Simulation summary

AlN(0001), with three F for every four top Al atoms, surface Al atom (bonded to 3 N, and to Cl of the adsorbate; 1.8 Å below the adsorbate-free surface's top heavy atom) beside intact adsorbed AlMe2Cl, coverage 1.00 per nm²; r2SCAN ΔSCF on r2SCAN+rVV10 geometries (remark: its lab check passed, but had no case like this; the slab has an unscreened polarization field; at best metastable, as a reacted form is lower; a bond of the surface opens); final-state (screening) part of the Al 2p3/2 shift (relative to the substrate's own line) 0.11 eV
amorphous Ga-Zn-O with Ga:Zn = 1:5, mean spectrum of 8 random O atoms, non-defective cell, melt-quench realization 2, spectrum broadened by 1 eV, photon energies calibrated using the experimental ZnO peak; r2SCAN with a full core hole (remark: not checked against measurements; a learned potential made the glass); peak cross-section of the O K-edge absorption (1st of 2 peaks) 0.99 Mb; peak cross-section of the O K-edge absorption (2nd of 2 peaks) 0.88 Mb
near-surface B migration away from the bulk at stepped Ru(101̄5), 1.0 B/nm², most stable site at 2.15–4.3 Å depth → most stable site at depth ≤ 2.15 Å; RPBE on rescaled rev-vdW-DF2 geometries (remark: not checked against measurements; not the effective barrier, as the route passes a lower minimum that would trap the atom); energy of the saddle point relative to the starting site (without zero-point energy) 1.53 eV
α-quartz silicon dioxide [No. 154], substitutional fluorine on the oxygen site neighboring substitutional hafnium on the silicon site, total magnetic moment 0 μB for q = +1 and 1 μB for q = 0, metastable configuration at q = +1; HSE06 (remark: it has rearranged away from the named sites; one charge is never the lowest (negative U); the carrier changes its orbital on the way; one vibration describes it poorly; from an extrapolated curve; such barriers missed their lab check, and real ones can be far lower); Marcus capture barrier (electron capture at charge +1) 0.13 eV; Marcus capture barrier (hole capture at charge 0) 0.25 eV
aqueous-phase ligand substitution [Ge(H₂O)₄]²⁺ + HPO₄²⁻ → [Ge(H₂PO₄)(OH)(H₂O)] + 2 H₂O, ligand, in any protonation state: phosphate; r2SCAN-D4/SMD//B3LYP-D4 with 12 explicit outer waters (remark: the same calculation in ωB97M-V/SMD missed its lab check; the method's mean absolute error on like measurements is 2.9 log units); log10 of the binding constant at 25 °C 9.1
tetragonal germanium oxide, substitutional aluminum on the germanium site neighboring substitutional silicon on the germanium site, charge 0, spin 1/2, about Cs symmetry, nucleus: Al with 6 O at 1.84 to 2.01 Å, part of the defect, 2.01 Å from the atom with the most spin; DD-PBE0 on HSE06 geometries; quadrupole coupling eQVzz/h of ²⁷Al -4.68 MHz; net spin on the atom (in its Voronoi cell) -0.006 electrons
alpha-aluminium oxide, substitutional carbon on the aluminum site neighboring the oxygen vacancy, total magnetic moment 0 μB for q = +1 and 1 μB for q = 0, metastable configuration at q = +1; DD-r2SCAN (remark: it has rearranged away from the named sites; one charge is never the lowest (negative U)); mass-weighted displacement ΔQ between the charge states (+1/0) 1.66 amu^½ Å; largest displacement of an atom between the charge states (+1/0) 0.17 Å
zinc(II) oxide (ZnO), substitutional copper on the zinc site neighboring substitutional nitrogen on the oxygen site, charge +3, spin 1/2, about Cs symmetry, nucleus: O with 1 N at 1.25 Å, 1.25 Å from the atom with the most spin; HSE06 (remark: may be spin-contaminated); principal ¹⁷O hyperfine value (smallest in size) 42.5 MHz; principal ¹⁷O hyperfine value (middle in size) -81.4 MHz; principal ¹⁷O hyperfine value (largest in size) -96.4 MHz; core-polarization part of the isotropic ¹⁷O hyperfine coupling 69.3 MHz